Calculated properties

| Crystal | System | Method | Remark | Shortest Ir-Ir bond distance [Å] | Longest Ir-Ir bond distance [Å] | d(Ir–C_ads) [Å] |
|---|---|---|---|---|---|---|
| bare Ir(111) | surface Ir atom (bonded to 9 Ir, and to C of the adsorbate; 0.1 Å above the adsorbate-free surface's top heavy atom) beside the adsorbed product of the step SiMe3* → SiMe2* + Me* (earlier: SiMe3(NMe2) dissociates at its bond to NMe2), coverage 0.98 per nm² | r²SCAN+rVV10 | the product may have lower forms | 2.70 | 2.77 | 2.11 |